DFT results

We ran r2SCAN-D4//ωB97X-D3(BJ) on the electron-impact fragmentation of InCl$_{3}$ gas into the cation InCl$_{2}$⁺ and the atomic anion Cl⁻ (remark: not checked against measurements) and found that its thermochemical threshold E$_{th}$(0 K) is 8.27 eV.

We ran BEEF-vdW on rev-vdW-DF2 geometries on an ordered monolayer of the alcohol C10H5F17O (R-OH → RO* + H*, R = 1H,1H,2H,2H-perfluorodecyl, H* on a surface anion) on pristine Cu$_{2}$O(111) (remark: this kind of calculation missed its lab check; a non-stoichiometric surface may be more stable; at one density or more, protons moved, so the layer isn't quite the equation's product; at one density or more, includes a rearrangement of the surface; at one density or more, the reference surface relaxed to a lower form) and found that its packing density with the lowest energy per molecule among 1.61, 2.15 and 3.23 is 3.23 molecules/nm².

We ran transition-state theory on optB88-vdW//r2SCAN+rVV10 on the reaction O-H* + Hf(MeCp)2Me(OMe) → O-Hf(MeCp)2Me* + MeOH (Hf(MeCp)2Me(OMe) = methoxo(methyl)bis(methylcyclopentadienyl)hafnium) at a full inhibitor layer of aniline (bound by aniline + OH* → C6H6N* + H2O; 4.2 per nm²) on amorphous HfO$_{2}$ surface bearing 6.7 OH groups per nm² (1.19 nm² cell, gas at 10 Pa) (remark: not checked against measurements; a surface atom is drawn up, over an unknown barrier; from a constrained structure, not a true saddle; one patch of a glass that a learned potential made; the final products' energy is unknown; with estimated vibrations) and found that its log10 of the net rate per site in s⁻¹ at 150 °C, ignoring competing reactions is -34.2, its log10 of the net rate per site in s⁻¹ at 250 °C, ignoring competing reactions is -28.5 and its log10 of the net rate per site in s⁻¹ at 350 °C, ignoring competing reactions is -24.6.

When gaseous Hf(CH2Ph)Cl3 is calculated with PBE0-D3(BJ), the r(Hf-C) between the central atom and the ligand is 2.214 angstrom, the r$_{min}$(Hf–Cl), centre to ligand is 2.319 angstrom, the longest Hf–Cl distance from central atom to ligand is 2.341 angstrom, the partial charge on the central Hf from IAO population analysis is 1.27 e and the atoms-in-molecules (AIM) charge of the central Hf atom is 2.37 e.

We ran r2SCAN+rVV10 on the reaction Ru(tmm)(CO)3 → Ru(tmm)(CO)2* + CO (Ru(tmm)(CO)3 = tricarbonyl(trimethylenemethane)ruthenium) at a full inhibitor layer of bis(dimethylamino)dimethylsilane (bound by SiMe2(NMe2)2 + H* → SiC4H12N* + C2H7N; 2.3 per nm²), less one molecule per cell, on hydroxylated (-111) surface of monoclinic ZrO$_{2}$, with 4.5 bridging OH groups per nm² (1.33 nm² cell) (remark: not checked against measurements) and found that its reaction energy to the adsorbed products, relative to the separated reactants is 0.03 eV and its ΔE$_{r}$ for non-interacting reactants going to non-interacting products is 0.17 eV.

We ran binary-encounter-Bethe (BEB) theory on Hartree-Fock orbitals with an ωB97M-V threshold on gaseous TiClBr3 (name: tribromochlorotitanium) (remark: not checked against measurements; Hartree-Fock's electronic state may differ from DFT's) and found that its total EI cross section (100 eV) is 16.0 Å², its total EI cross section (200 eV) is 12.3 Å², its total EI cross section (500 eV) is 7.04 Å² and its total EI cross section (1000 eV) is 4.22 Å².

When an O atom (bonded to 3 In; to 4 In without the defect; 1.78 Å from the defect) at an O vacancy (charge +2; the missing O was bonded to 3 In; nearest metals In at 1.9 Å, In at 2.2 Å, In at 2.6 Å, In at 3.5 Å and In at 3.7 Å) in a-In–Ga–Zn–O with cation ratio In:Ga:Zn = 10:1:1 is calculated with HSE06 on r2SCAN geometries (remark: such values missed their lab check; a learned potential made the glass; the structure isn't a minimum in HSE06; includes a lasting rearrangement of the glass), the oxygen-17 quadrupolar coupling C_Q is 4.73 MHz.

We ran transition-state theory with Eckart tunneling on PBE0-D3(BJ)//ωB97X-D3(BJ) on the homogeneous gas reaction in which Ni(CO)$_{3}$ oxidatively adds CH$_{3}$CH$_{2}$I to afford Ni(C$_{2}$H$_{5}$)I(CO)$_{3}$ (remark: the same calculation in ωB97M-V missed its lab check on rates; may be far slower at low pressure; backside and radical paths weren't searched) and found that its log10 of the bimolecular rate constant in cm³/(molecule·s) at 100 °C (high-pressure limit) is -27.7, its log10 of the bimolecular rate constant in cm³/(molecule·s) at 200 °C (high-pressure limit) is -24.9, its log10 of the bimolecular rate constant in cm³/(molecule·s) at 300 °C (high-pressure limit) is -23.1 and its log10 of the bimolecular rate constant in cm³/(molecule·s) at 400 °C (high-pressure limit) is -21.8.

When the reaction HBr(g) → HBr(surface, split or whole) on previously adsorbate-free (100) face of MgO loaded with 5.7 HBr per square nanometer (1.41 nm² cell) is calculated with RPBE//r2SCAN+rVV10 (remark: not checked against measurements; a rebuilt layer, which a real surface needn't reach), the average reaction energy from zero to this coverage is -0.72 eV and the coverage-averaged reaction energy, 2.8 nm⁻² → this coverage is -0.62 eV.

When an oxygen vacancy close to the interface between amorphous Al$_{2}$O$_{3}$ and (-201) β-Ga$_{2}$O$_{3}$ (6.0 Å into the β-Ga2O3 from interface 1, total charge +1, reaction: H in the O vacancy → the vacancy + H on a nearby anion) is calculated with DFT (r2SCAN) (remark: one path at one site in one model; only H's modes are counted; not checked against measurements), the ΔZPE of the forward barrier for H is -0.050 eV, the zero-point energy contribution to the forward reaction barrier for deuterium is -0.035 eV, the zero-point energy correction to the reverse barrier for hydrogen is -0.167 eV, the ΔZPE of the reverse barrier with deuterium is -0.118 eV, the reaction-energy shift from zero-point motion for ¹H is 0.117 eV and the ΔE$_{ZPE}$ (reaction, D) is 0.083 eV.

When the Mo(CO)(NO)* fragmentation step giving Mo(CO)* + NO* on an Mo(111) slab is calculated with RPBE//rev-vdW-DF2 (remark: only an estimate, as no saddle converged), the forward barrier E$_{a}$,fwd, referenced to the adsorbed reactant is 0.57 eV.

We ran ωB97X-D3(BJ) on an intermediate of the gas-phase ligand exchange Sc(N(CH3)2)3 + AlH3 → ScH(N(CH3)2)2 + AlH2(N(CH3)2) (singlet, with both the old and the new bonds) and found that its scissile Sc–N bond distance is 2.21 angstrom, its Mayer bond order (MBO) of the Sc–N bond cleaved during the reaction is 0.43, its scissile Al–H bond distance is 1.71 angstrom, its Mayer bond order (MBO) of the Al–H bond cleaved during the reaction is 0.56, its scandium–hydrogen distance for the bond that the reaction forms is 2.03 angstrom and its Sc-H Mayer bond order (bond formed by the reaction) is 0.41.